DFT results

DFT-PBEsol run on wurtzite ZnO with Mg on 50% of the cation sites, (0001) film at +2% biaxial strain, one quasi-random Zn24Mg24O48 cell (remark: not checked against measurements) finished: static relative permittivity εr normal to c at constant strain = 7.54, static dielectric constant parallel to c at constant strain, ε∥^S = 9.31
DFT (LDA) run on yttrium-doped wurtzite AlN (16.7% of cation sites), (0001) film, in-plane biaxial strain 0%, a single quasi-random Al40Y8N48 configuration (remark: not checked against measurements) finished: static relative permittivity εr normal to c at constant strain = 9.48, static dielectric constant parallel to c at constant strain, ε∥^S = 11.83
DFT-PBEsol run on calcium-doped wurtzite ZnO (16.7% of cation sites), zero pressure, one Zn40Ca8O48 SQS (remark: not checked against measurements) finished: static relative permittivity εr normal to c at constant strain = 9.23, static dielectric constant parallel to c at constant strain, ε∥^S = 10.70
DFT-r2SCAN run on yttrium-doped wurtzite AlN (16.7% of cation sites), zero pressure, one Al40Y8N48 SQS finished: static relative permittivity εr normal to c at constant strain = 9.17, static dielectric constant parallel to c at constant strain, ε∥^S = 11.40